compound & space group & case & experiment & functional & remark & result \\
\hline
Sc5Pt4Sn & P4/mmm & (101) surface, 12.8 Å film & - & HSE & - & calculated band gap 0.00 eV \\
Ti₄AuInC₂ & P-6m2, no. 187 & (11-20) face, 4.6 Å thick layer & - & GGA-PBEsol & - & calculated band gap 0.00 eV \\
Li₃IrO₄ & P-1, no. 2 & - & - & GAM & - & calculated widest gap near the Fermi level 1.487 eV; calculated gap between filled and empty levels 0.542 eV \\
ilmenite CdSnO₃ & - & point defect Ru_Cd, substituted fraction x = 1/8 & undoped CdSnO3 (ilmenite, R-3): band gap = 3.07 eV & HSE & - & calculated widest gap near the Fermi level 2.490 eV; calculated gap between filled and empty levels 0.348 eV; net spin moment of the cell 0.000 μB; largest spin moment on one atom 0.000 μB \\
CaScTiPt₂ & I-4m2, no. 119 & point defect Ta_Sc, substituted fraction x = 1/5 & - & PET-OMAD-S (machine-learned potential) & - & substitution energy 1.14 eV \\
InGaSe₃ & C2/m, no. 12 & - & - & PBEsol+D3(BJ) & - & calculated smallest direct gap 0.635 eV \\
YAlCO & R-3m, no. 166 & (11-20) face, 8.6 Å thick layer & - & HSE & - & ionization potential 3.59 eV \\
KTl & P6₃/mmc, no. 194 & - & - & HSE & - & calculated gap between filled and empty levels 0.000 eV \\
BaSrIn & - & (110) film, about 14 Å thick & - & GGA-PBEsol & - & work function 2.76 eV \\
Fe2Co4PdPt5 & Cm & - & - & SevenNet-l3i5 (machine-learned potential) & doubtful: the cell and its end members may not have kept one structure & energy of mixing from FeCo2Pd3 and FeCo2Pt3 in the P3m1 structure -11.89 meV/atom \\
Cr₂GaC MAX phase & - & point defect O_C, substituted fraction x = 1/8 & - & GGA-PBEsol & - & density of states within about 0.4 eV of the Fermi level 0.947 states/eV per atom; spin polarisation near the Fermi level 1.05 %; net spin moment of the cell 0.320 μB; largest spin moment on one atom 0.307 μB \\
Y₂Ir₃PtSi₄ & P-4m2, no. 115 & neutral point defect V_Ir (4-fold site), supercell size: 30 atoms & - & v2-sregTM & - & density of states within about 0.4 eV of the Fermi level 0.466 states/eV per atom \\